Computed values

Crystal; Space group; Case; Method; Remark; Top optical phonon [cm-1]
AgNiCo; I4mm; -; EAM (force field); without LO-TO splitting; 242
LiC₂HO₂; P1̄; uniaxially strained by +3% along [100], zero transverse strain; r2SCAN; without LO-TO splitting; 3177
Ti5Ir; Cmmm; -; PET-OMAD-S (machine-learned potential); without LO-TO splitting; 274
CrWN; P4/nmm; -; r2SCAN; without LO-TO splitting; 578